First-principles data

Task: estimate the HSE03 result for the point defect As(Cu)⁰ in calcium copper arsenide (CaCuAs) (space group I4_1md) (supercell of 30 atoms).
Answer: density of states within about 0.4 eV of the Fermi level 0.137 states/eV per atom

Task: estimate the DFT (LDA) result for In6NSb3As2 (space group Cm).
Answer: calculated band gap 0.00 eV

Q: What does vdW-DF3-opt2 give for the (100) surface plane of Y-Pd-Bi compound YPdBi2 (space group P4/nmm) (4.6 Å thick film) (remark: doubtful)?
A: The density of states within about 0.2 eV of the Fermi level is 0.611 states/eV per atom.

Q: What does vdW-DF2 give for Hf substituting for Gd in Gd2Ti2O7 (space group Fd-3m) (1 in 8) (remark: doubtful: it includes the strain energy of another functional's geometry)?
A: The substitution energy is 0.95 eV.

Q: What does optB88-vdW give for the (100) surface plane of Pd8As2P (space group C2/m) (13.5 Å thick film)?
A: The work function is 4.73 eV.

Task: estimate the DFT-PBEsol result for a neutral Cu interstitial in CaRuO4 (space group I41) (24-atom cell).
Answer: net spin moment of the cell 1 μB and largest spin moment on one atom 0.477 μB

Task: estimate the MS1 result for Y3IrRhPtZn3 (space group P3).
Answer: density of states within about 0.4 eV of the Fermi level 0.539 states/eV per atom

Q: What does vdW-DF3-opt1 give for the Ta-Pt-Zn compound TaPtZn2 (space group P4mm)?
A: The calculated band gap is 0.00 eV.

Q: What does PET-OMat-S (machine-learned potential) give for the (100) surface plane of Co-Cu compound Co3Cu4 (space group I4mm) (5.0 Å thick film) (remark: doubtful: the cells may differ in a second way, such as a distortion that only some of them made, so their differences needn't come from the stated change)?
A: The surface energy is 1.82 J/m².

Q: What does DFT-r2SCAN give for Sc substituting for Ti in TiPtCu4 (space group F-43m) (1 in 4)?
A: The lattice constant a is 6.749 Å, the mean distance from the doped site to its 16 nearest neighbours is 2.855 Å and the change in volume per atom is 1.276 %.

Q: What does TM give for Hg substituting for Al in TiNbMoAl (space group P4mm) (1 in 8)?
A: The density of states within about 0.4 eV of the Fermi level is 0.597 states/eV per atom.

Task: estimate the r2SCAN+rVV10 result for the point defect Ga(V) in yttrium vanadate (space group I4_1/amd) (on 1 of 8 sublattice sites).
Answer: net spin moment of the cell 2 μB and largest spin moment on one atom 0.376 μB